Task: estimate the GGA-PBEsol result for calcium thioaluminate (space group I4/m).
Answer: shear modulus (Hill average) 16.74 GPa, Young's modulus (Hill average) 40.73 GPa, elastic constant C11 47.49 GPa, elastic constant C12 4.70 GPa and elastic constant C13 4.81 GPa

Q: What does G0W0+BSE give for tin aluminum oxide (SnAl2O4) (space group Cmcm)?
A: The binding energy of the lowest direct exciton is 0.373 eV, the energy of the lowest bright exciton is 2.753 eV and the refractive index at 589 nm with excitons is 2.560.

Task: estimate the HSE result for intermetallic Ru4Ni5 (space group I4/mmm).
Answer: density of states within about 0.2 eV of the Fermi level 0.926 states/eV per atom

Q: What does GGA-PBEsol give for vanadium tin oxide (VSn2O6) (space group P4_2/mnm) (on the lattice of MoSn2O6)?
A: The onset of strong absorption (10 per μm) is 2.248 eV, the reflectance at 589 nm is 27.63 %, the refractive index at 589 nm is 3.184, the extinction coefficient at 589 nm is 0.306, the refractive index at 193 nm is 1.914 and the extinction coefficient at 193 nm is 1.399.

Task: estimate the MACE-MPA-0 (machine-learned potential) result for yttrium scandium iron oxide (Y5ScFe2O2) (space group Amm2).
Answer: volume 19.9 Å³ per atom

Q: What does GGA-PBEsol give for sodium calcium cobalt hydride (NaCaCoH6) (space group F-43m) (on the lattice of NaSrCoH6)?
A: The electron effective mass is 0.69 electron masses.

Q: What does GGA-PBEsol give for In5C3N (space group P6_3mc) (+1.5% biaxial strain in the (10-10) plane)?
A: The energy relative to the unstrained cell is 3.624 meV/atom and the mean in-plane stress, positive in tension is 2.561 GPa.

Task: estimate the WC result for intermetallic SrYMg4Pt2 (space group Amm2).
Answer: density of states within about 0.2 eV of the Fermi level 0.587 states/eV per atom

Q: What does MS-PBEl give for hafnium(IV) sulfide (space group P6_3/mmc)?
A: The calculated smallest direct gap is 1.157 eV.

Q: What does SevenNet-l3i5 (machine-learned potential) give for strontium iron tantalum oxide (Sr2FeTaO6) (space group Fm-3m)?
A: The bulk modulus is 155 GPa.

Task: estimate the GGA-PBEsol result for WMo2O8 (space group C2/m).
Answer: volume 15.8 Å³ per atom

Q: What does HSE give for tin silicide (Sn3Si) (space group I-42d)?
A: The calculated band gap is 0.00 eV.

Q: What does DFT-LDA give for hafnium tungsten nitride (HfWN2) (space group P-6) (+0.8% biaxial strain in the (10-10) plane)?
A: The volume is 11.3 Å³ per atom.

Q: What does HSE give for gold tantalum sulfide (AuTaS3) (space group Cmcm) (at 16 GPa)?
A: The density of states within about 0.2 eV of the Fermi level is 0.032 states/eV per atom.

Task: estimate the r2SCAN+rVV10 result for cubic perovskite CaVO3.
Answer: density of states within about 0.2 eV of the Fermi level 0.299 states/eV per atom, spin polarisation near the Fermi level 73.65 % and largest spin moment on one atom 0.829 μB

Task: estimate the r2SCAN+D4 result for In2SeS (space group P-6m2) (-1% biaxial strain in the (0001) plane).
Answer: electron effective mass 0.17 electron masses

Q: What does GGA-PBEsol give for barium lanthanum cobalt oxide (Ba2LaCoO6) (space group Fm-3m) (+2% biaxial strain in the (001) plane)?
A: The density of states within about 0.2 eV of the Fermi level is 0.565 states/eV per atom, the spin polarisation near the Fermi level is -99.07 %, the largest spin moment on one atom is 1.372 μB, the energy relative to the unstrained cell is 9.552 meV/atom and the mean in-plane stress, positive in tension is 5.186 GPa.

Task: estimate the MS-PBEl result for intermetallic CaPtPd2 (space group P4/mmm).
Answer: volume 17.0 Å³ per atom

Q: What does r2SCAN+SOC give for Rb2CrCl2Br2 (space group I4/mmm)?
A: The magnetic moment is 0.57 μB per atom.

Task: estimate the r²SCAN result for PbSnGePAs (space group P1).
Answer: elastic Debye temperature 161.3 K

Q: What does GGA-PBEsol give for Fe6GaGe2 (space group P-62m)?
A: The transverse speed of sound in a polycrystal is 2.179 km/s and the elastic Debye temperature is 321.6 K.

Q: What does HSE give for barium strontium magnesium silicide (Ba4Sr3MgSi4) (space group Pm)?
A: The lattice constant a is 8.472 Å, the lattice constant b is 5.093 Å, the lattice constant c is 9.478 Å, the density is 3.854 g/cm³, the mean distance to the nearest neighbour is 3.207 Å and the β of the conventional cell is 91.67 °.

Q: What does PET-OMAD-S (machine-learned potential) give for chalcopyrite zinc tin diphosphide?
A: The volume is 22.3 Å³ per atom.

Q: What does HSE give for RbLiGeF6 (space group P312) (+3% biaxial strain in the (11-20) plane, other dimensions held)?
A: The onset of strong absorption (10 per μm) is 9.374 eV, the reflectance at 589 nm is 1.930 %, the refractive index at 589 nm is 1.323, the extinction coefficient at 589 nm is 0.000, the refractive index at 193 nm is 1.375 and the extinction coefficient at 193 nm is 0.000.